Simulation summary

Co1 Th1 Y2 (Pnma)
functional: r2SCAN
remark: the magnetic order is undecided
net spin moment: 0.20 μB/atom

Heusler Co2MnSb(110) surface
functional: RPBE
hydrogen adsorption energy calculated with the RPBE functional: -0.72 eV
sulfur adsorption energy calculated with the RPBE functional: -2.132 eV
DFT-RPBE ΔΔE_ads(H − S): 1.41 eV

Al1 La4 Mg3 (R-3m)
functional: r2SCAN
average volume per atom: 30.3 Å^3/atom

Bi1 S2 Sc4 (Pnma)
functional: r2SCAN
B0: 87 GPa

Ge4 Sc1 Th1 (Amm2)
functional: r2SCAN
formation energy per atom: -0.60 eV per atom

antiperovskite Eu3PbO
functional: r2SCAN
shear modulus: 39 GPa
Young's modulus: 93 GPa

Bi2 O6 Sr1 (P-31m)
functional: HSE06
calculated direct gap Eg^dir: 2.95 eV

Ge2 Zr1 (Cmcm), H interstitial defect
functional: r2SCAN
remark: sensitive to the k-mesh
single-atom hydrogen binding energy in the host: -1.07 eV

lanarkite-type Pb2MoO5
functional: a fit to the RPA's screening (on r2SCAN's bands)
range-separation parameter μ: 1.27 Å⁻¹

Bi7 O18 Ta3 (P1), Na interstitial defect
functional: r2SCAN, against HSE06's band edges
donor level below the CBM: 0.69 eV
acceptor transition level relative to the valence band maximum: 2.97 eV
ionisation energy of the defect's deepest level with respect to the closer band edge: 0.69 eV

Ba2Zr3S8 (C2/m), neutral S vacancy
functional: r2SCAN+rVV10
M_tot(with vacancy) − M_tot(pristine): 1.92 Bohr magnetons

Ag2 Hg1 Sn1 Te4(105) surface (I-4)
functional: r2SCAN+rVV10
remark: perhaps lowered by a distortion
γ_surf: 0.40 J m⁻²

Al11 Mn4(012) surface (P-1)
functional: r2SCAN
E_vac − EF: 4.22 eV

half-Heusler TiPdSn, neutral Pd vacancy, Pd-rich
functional: r2SCAN+rVV10
formation energy: 2.72 eV

Fe3 Ir2 (C2/m), single lithium impurity atom
functional: r2SCAN
solution enthalpy ΔH_sol of lithium: 0.11 eV
Li dissolution enthalpy under solute-saturated conditions: 0.45 eV
relaxation volume of the Li solute: -0.1 Å³

Fe3 Ge1 Ni12(001) surface (P4/mmm)
functional: RPBE
oxygen adsorption energy calculated with the RPBE functional: 0.00 eV